formula	system	theory	remark	imaginary wavenumber ν̃‡ with the spectator glass atoms fixed [cm^-1]	internuclear distance r between the attacked silicon and the leaving oxygen [Å]	separation between the Si under attack and the incoming molecule's S [Å]	distance of the transferred hydrogen atom from the molecule's sulfur atom [Å]	d(O_leaving–H_transferred) [Å]
borophosphosilicate glass with three B and two P to 14 Si (modelled as Si28B6P4O75)	reaction Si-O + H2S → Si-SH + H-O of one molecule with one Si-O bond, at one 1.66 Å bond picked for a low transition state, with the attacked Si bonded to 4 O, and the leaving O to 1 P and 1 Si at an angle of 123° to the bond, at the transition state	r2SCAN+rVV10	the glass is a bond-switching model; other bonds change too	149	2.87	2.27	1.36	2.05